Calculations on the ligand transfer F* + SiHCl(CH3)2 → Cl* + SiHF(CH3)2, which hands Cl to a top Ga atom (originally bonded to 5 F) on a-GaF<sub>3</sub> (1.39 nm² slab cell) with RPBE//r2SCAN+rVV10 (remark: not checked against measurements; one site of one small amorphous model) yield an energy of the deepest minimum found relative to the separated reactants of -0.51 eV and a reaction energy from the deepest bound state found to the separated products of -0.15 eV. Calculations on the ligand transfer F* + HI → I* + HF, which hands I to a top Al atom (originally bonded to 5 F) on fivefold-coordinated site on the α-AlF<sub>3</sub> (01-12) surface (1.92 nm² slab cell) with r2SCAN+rVV10 (remark: not checked against measurements) yield an energy of the deepest minimum found relative to the separated reactants of -1.16 eV and a reaction energy from the deepest bound state found to the separated products of 1.70 eV. With ωB97M-V//r2SCAN+rVV10, we obtain for the ligand transfer F* + BCl3 → Cl* + BFCl2, which hands Cl to a top Ba atom (originally bonded to 7 F) on (111) BaF<sub>2</sub> surface (1.48 nm² slab cell) (remark: not checked against measurements) an energy of the deepest minimum found relative to the separated reactants of -2.48 eV and a reaction energy from the deepest bound state found to the separated products of 1.54 eV. With r2SCAN+rVV10, we obtain for the ligand transfer F* + AlCl(CH3)2 → CH3* + AlFCl(CH3), which hands CH3 to a top In atom (originally bonded to 6 F) on (01-12) InF<sub>3</sub> surface (1.17 nm² slab cell) (remark: not checked against measurements) an energy of the deepest minimum found relative to the separated reactants of -3.14 eV and a reaction energy from the deepest bound state found to the separated products of 2.82 eV. With RPBE//r2SCAN+rVV10, we obtain for the ligand transfer F* + Zn(C2H5)2 → C2H5* + ZnF(C2H5), which hands C2H5 to a top Zn atom (originally bonded to 4 F and 1 O) on fluorinated wurtzite ZnO(10-10), with 11.9 F per nm² (1.34 nm² cell) (remark: not checked against measurements; the surface is metastable, as it has a lower form) an energy of the deepest minimum found relative to the separated reactants of 0.40 eV. Calculations on the ligand transfer F* + BCl3 → Cl* + BFCl2, which hands Cl to a top Sc atom (originally bonded to 5 F) on ScF3(100) at its fivefold site (1.62 nm² cell) with ωB97M-V//r2SCAN+rVV10 (remark: not checked against measurements) yield an energy of the deepest minimum found relative to the separated reactants of -2.15 eV and a reaction energy from the deepest bound state found to the separated products of 1.53 eV. With HSE06-D3(BJ)//r2SCAN+rVV10, we obtain for the ligand transfer F* + Zn(C2H5)2 → C2H5* + ZnF(C2H5), which hands C2H5 to a top Al atom (originally bonded to 4 F and 2 O) on a-AlOF (1.39 nm² slab cell) (remark: not checked against measurements; one site of one small amorphous model; the starting site has a lower form) an energy of the deepest minimum found relative to the separated reactants of -1.38 eV. With rev-vdW-DF2//r2SCAN+rVV10, we obtain for the ligand transfer F* + SiCl(CH3)3 → Cl* + SiF(CH3)3, which hands Cl to a top Al atom (originally bonded to 2 O and 2 F) on (0001) surface of fluorinated α-Al<sub>2</sub>O<sub>3</sub>, 10.2 F atoms/nm² (1.37 nm² slab cell) (remark: not checked against measurements; the starting site has a lower form) an energy of the deepest minimum found relative to the separated reactants of -1.16 eV and a reaction energy from the deepest bound state found to the separated products of 1.00 eV. With RPBE//r2SCAN+rVV10, we obtain for the ligand transfer F* + WCl6 → Cl* + WFCl5, which hands Cl to a top Hf atom (originally bonded to 6 F) on (100) HfF<sub>4</sub> surface (1.52 nm² slab cell) (remark: not checked against measurements) an energy of the deepest minimum found relative to the separated reactants of 0.52 eV and a reaction energy from the deepest bound state found to the separated products of -0.42 eV.